Calculations on trigonal Li13Sn5 (P-3m1) (r2SCAN-optimized geometry) with r2SCAN yield a mean Fermi velocity of 8.06 ×10⁵ m/s.